formula	symmetry	case	method	remark	result
V_In centre in the near-interface region of Al2O3 on cation-terminated In0.5Ga0.5As(001)	-	6.4 Å into the In0.5Ga0.5As from interface 2, the lower cation-terminated (001) face of In0.5Ga0.5As against Al2O3, at a site bonded to 4 As	HSE06	one site in one model; the defect moves or rebonds away from this site; this method missed its lab check	isotropic 69Ga hyperfine splitting constant of the atom bearing the most spin density, in the 0 charge state 814.9 MHz
(100)-oriented orthorhombic Hf0.5Zr0.5O2 on amorphous SiO2	-	Hf atom (bonded to 6 O at 1.92 to 2.62 Å; 2.4 Å from the defect's centre; 1.3 Å into the orthorhombic Hf0.5Zr0.5O2 from the interface) at an O vacancy (charge -2; 3.0 Å into the orthorhombic Hf0.5Zr0.5O2 from the interface) in a stack	PBEsol ΔSCF on HSE06 geometries	atoms' shifts narrowly missed their lab check; one small model of the interface; the alloy is an ordered stand-in; the frozen core made Hf's shifts 21% too large in test molecules	Hf 4f CLS referenced to the mean line inside the orthorhombic Hf0.5Zr0.5O2 without the defect -1.35 eV; initial-state component of the Hf 4f BE shift with respect to the mean line in undefected orthorhombic Hf0.5Zr0.5O2 -1.11 eV; Hf 4f ΔBE, final-state part (ref. mean line inside defect-free o-Hf0.5Zr0.5O2) -0.24 eV
α-Al2O3	R-3c	Hf on Al's site next to interstitial H, charge +1, spin 1/2, about C1 symmetry, nucleus: O with 4 Al at 1.88 to 2.00 Å and 1 H at 2.03 Å, 2.03 Å from the atom with the most spin, mean of 2 alike	DD-PBE0 on HSE06 geometries	this charge is never the stable one	¹⁷O A_iso -25.2 MHz; anisotropic part b of the ¹⁷O hyperfine interaction (A∥ = a_iso + 2b) -8.76 MHz; eQV_zz/h at the ¹⁷O nucleus 2.08 MHz; ∫(ρ↑ − ρ↓) dV over the atom's Voronoi cell 0.046 electrons
Al dangling bond (backed by three N) with added OH near the interface of Si3N4 on the polar faces of Al0.25Ga0.75N	-	0.7 Å inside Al0.25Ga0.75N from interface 1, where its (0001) metal face meets Si3N4	HSE06	one site in one model; the site was built around H, so may be tight; a lower structure may be missing; its depth differs with its charge; not checked against measurements	OH-radical binding energy (bound if >0), q = 0 before and after binding 5.36 eV; E_b (positive = bound) vs. free OH radical, E_F = E_VBM of Al0.25Ga0.75N 2.17 eV; E_b (>0 bound, free OH radical reference) at midgap E_F of Al0.25Ga0.75N 4.03 eV; E_b(OH) relative to the isolated OH radical, E_b > 0 if bound, E_F = E_C of Al0.25Ga0.75N 5.36 eV
pristine β-Ga2O3(010)	-	C atom (in C2H5; bonded to 3 H and C) of reacted AlEt3 (split into C4H10Al (on Ga and O) and C2H5 (on Ga)), adsorbate coverage of 0.73 per nm²	r2SCAN ΔSCF on r2SCAN+rVV10 geometries	not checked against measurements; the surface is metastable, as it has a lower form; other products may be lower	shift in carbon 1s binding energy from that of carbon bonded to 3 H and one C in the gas-phase AlEt3 monomer 0.08 eV; carbon 1s initial-state core-level shift relative to C bonded to 3 H and C in gaseous AlEt3 1.45 eV; ΔE_FS(C 1s) relative to C bonded to 3 H and C in gaseous Al(C2H5)3 -1.37 eV
F at the Ir(111)/TaN(0001) coincidence interface with N-terminated WC-type TaN	-	interfacial solute density of one atom per 1.02 nm², 16:13 surface cells in coincidence at 13.9°, TaN side strained by 2.7% and 2.7%	r2SCAN	not checked against measurements; an idealized interface, with no sites tried inside the TaN	E_seg at the most favorable segregation site, relative to a substitutional site in bulk Ir (negative if bound) -3.33 eV
amorphous InGaZnO4 with a surface OH density of 6.9 nm⁻²	-	band of the Hf-O stretch of O bonded to Hf and two Zn (mixed with the Zn-O stretch of O bonded to Hf and two Zn; skeletal bend at Zn bonded to four O; one mode per cell) at the reacting site after the step O-HfCl3* + H2O → O-HfCl2(OH)* + HCl (earlier: HfCl4 binds at O-H and loses Cl as HCl), simulation cell of 1.2 nm²	PBEsol	one small patch, and a learned potential made the glass; other bonds also changed, which the equation doesn't show; the product may have lower forms	mean internuclear distance r of the bonds taking part in the stretch 1.962 Å
substitutional N on an O site near the amorphous Al2O3/amorphous InGa3Zn2O8 interface	-	a-InGa3Zn2O8 side of interface 1, d = 6.3 Å	HSE06	one site in one model; shallow levels aren't counted; includes a wider rearrangement of the stack; a more oxidized form may be more stable	stable charge state at the a-InGa3Zn2O8 VBM 5 e; stable defect charge for the Fermi level at the bottom of the conduction band of amorphous InGa3Zn2O8 -1 e
GaN	P6_3mc	zinc on the gallium sublattice at a threading mixed dislocation with b = 1/3⟨11-23⟩, b = 1/3⟨11-23⟩, line direction [0001], slip plane (1-100), lowest-energy core found, one defect every 10.4 Å along the line	HSE06 on r2SCAN geometries	the same calculation in r2SCAN missed its lab check in Si; may not be converged with the cell's size	defect–dislocation binding energy for q = -1, positive for attraction 0.78 eV; defect–dislocation binding energy for q = +1, positive for attraction 3.13 eV; defect–dislocation binding energy for q = 0, positive for attraction 1.84 eV
the reactant complex of the gas-phase oxidative addition Mo(CO)5 + HBr → MoHBr(CO)5	-	singlet	ωB97X-D3(BJ)	-	entropy relative to the separated reactants at 298 K and 1 bar -114.8 J/(mol K); Hirshfeld charge of the first reactant fragment -0.20 e
dimerized Ge(100) (2×1) fully covered by SH/H pairs, one per dimer, with the SH groups in line along one side of the row	-	Mo atom (in ClMoO2; bonded to 2 O and Cl, and to S of the surface) of the adsorbed product of the step S-H* + MoO2Cl2 → S-MoO2Cl* + HCl, adsorbate coverage of 0.78 per nm²	r2SCAN on r2SCAN+rVV10 geometries	the product may have lower forms; less sure, as electrons probably drifted into a level that the hole pulls down	q_Bader(Mo) with the core hole (hole charge included) 1.89 e; ΔN_Bader of the adsorbate (core-hole state minus ground state, overestimates charge transfer) 0.87
Sc/H co-substituted polar orthorhombic HfO2, Sc at 6.25% of the cation sublattice and H at 3.12% of the anion sublattice	-	zero stress, single Hf30Sc2O62H2 SQS, single domain, axis 1 ∥ long axis, axis 3 ∥ P (fluorite reference)	r2SCAN	not checked against measurements	elastic tensor component C11 380 GPa; elastic tensor component C22 403 GPa; elastic tensor component C33 403 GPa; elastic tensor component C23 130 GPa; elastic tensor component C13 109 GPa; elastic tensor component C12 143 GPa
amorphous indium-gallium oxide (1:2 In:Ga)	-	O atom (bonded to 2 In and 2 Ga; 3.27 Å from the defect) at an O vacancy (charge +2; the missing O was bonded to 3 Ga; nearest metals Ga at 2.0 Å, Ga at 2.1 Å, Ga at 2.2 Å, In at 3.2 Å and Ga at 3.7 Å)	r2SCAN	such values missed their lab check; a learned potential made the glass; includes a lasting rearrangement of the glass	oxygen-17 quadrupolar coupling C_Q -3.35 MHz; electric-field-gradient (EFG) asymmetry η 0.61
Ta(110) with 3.3 Br per nm² on its terrace	-	etch step *TaBr + *Br → TaBr2(g) (the Ta is an adatom, and takes Br from the terrace), 1.23 nm² cell	RPBE//r2SCAN+rVV10	not checked against measurements; the open-shell product is less sure	desorption energy (E_des) of the gas-phase product 3.74 eV; desorption energy of the gaseous product relative to its most stable adsorbed state found 4.44 eV
amorphous In-Ga-Zn oxide (In:Ga:Zn = 10:1:1)	-	O atom (bonded to 4 In at 2.11 to 2.24 Å), defect-free, quenched sample 7	HSE06 on r2SCAN geometries	such values missed their lab check; a learned potential made the glass	oxygen-17 quadrupolar coupling C_Q -2.58 MHz
a Ge dangling bond (backed by three Ge) near the interface of SiO2 on Ge(001)	-	0.7 Å into the Ge from interface 1, total charge 0, reaction: Ge• + NH3 → Ge-NH2 + H	r2SCAN+rVV10	one path at one site in one model; the released atom ends up bonded, not free; the bonds that change differ from those named; the end differs between HSE06 and r2SCAN; not checked against measurements	relative energy of the final state (zero: separated neutral dangling bond and NH3 gas molecule) 0.46 eV
InP	-	Mo atom occupying an In lattice site, total magnetic moment 2 μB for q = +1 and 1 μB for q = 0	HSE06	-	ΔQ in the one-dimensional configuration coordinate diagram (+1/0) 1.38 amu^½ Å; largest atom displacement on changing charge state, +1/0 0.04 Å
H loss from cyclo[C(CHC)CHCHCHCH]* to the surface, giving cyclo[C(CC)CHCHCHCH]* + H*, on Al/Ru-terminated RuAl(110)	-	-	r2SCAN+rVV10//rev-vdW-DF2	the same calculation in rev-vdW-DF2 missed its lab check; the slab's lower magnetic state isn't used	barrier height from the adsorbed reactant to the transition state 0.71 eV
MgO	-	Cr interstitial	DD-RSH-CAM	a lower state may be missing; a charge may not be stable; the carriers may be the host's own; the guest may have taken a host atom's site; this method missed its lab check	highest stable charge state 4 e
AlSc	Pm-3m	isolated [100] nanowire with a diameter of 0.47 nm, made, 3 atoms/cell, cell formula Al2Sc, 300 K, I ∥ wire axis	RPBE on rescaled r2SCAN geometries	not checked against measurements; the relaxation wasn't fully converged	ballistic conductance G with a rigid -0.2 eV shift of the Fermi level 2.21 G₀; ballistic conductance G with a rigid -0.1 eV shift of the Fermi level 2.78 G₀; ballistic conductance G with a rigid +0.1 eV shift of the Fermi level 2.51 G₀; ballistic conductance G with a rigid +0.2 eV shift of the Fermi level 2.84 G₀
HfO4Zr	Pc	defect pair of the O vacancy and a C atom occupying an O lattice site, polar orthorhombic phase, Hf and Zr in alternate (001) planes, charge -1, spin 1/2, on the O site with 1 Hf and 2 Zr at a mean 2.11 Å and the O site with 2 Hf and 2 Zr at a mean 2.19 Å, about C1 symmetry, nucleus: Hf with 6 O at 2.09 to 2.29 Å and 1 C at 2.15 Å, 6.35 Å from the atom with the most spin	r2SCAN on HSE06 geometries	this charge is never the stable one; the isotropic part lacks core polarization	isotropic component of the ¹⁷⁷Hf hyperfine tensor 42.0 MHz; ¹⁷⁷Hf dipolar HFC A_dip (A∥ = A_iso + 2A_dip) 1.46 MHz
atomic I adsorbed on Ru/Si-terminated CsCl-type RuSi(110) precovered with 3.1 PF3 per nm²	-	A = 0.97 nm²	rev-vdW-DF2	-	adsorbate net charge from Bader charge analysis -0.20 e; ΔΦ_ads -0.06 eV; highest-frequency harmonic mode of the adsorbate 114 cm^-1
Si2N2O	Cmc21	sinoite structure, axes c < b < a, in shear on (100) along [001], other stresses relaxed	RPBE	not checked against measurements	engineering shear strain at peak shear stress 32.4 %
an O vacancy near the interface of orthorhombic Hf0.5Zr0.5O2(100) on amorphous Al2O3	-	1.3 Å into the amorphous Al2O3 from interface 1, total charge +1, reaction: H in the O vacancy → the vacancy + H on a nearby anion	r2SCAN	one path at one site in one model; the end is hardly a minimum; only H's modes are counted; not checked against measurements	forward-barrier shift from zero-point motion with hydrogen -0.044 eV; zero-point correction to the forward migration or reaction barrier for ²H -0.031 eV; zero-point energy correction to the reverse barrier for hydrogen -0.119 eV; change in reverse barrier height due to zero-point energy, D case -0.084 eV; zero-point energy of the products minus that of the reactants, with hydrogen 0.074 eV; difference in zero-point energy between products and reactants, with deuterium 0.053 eV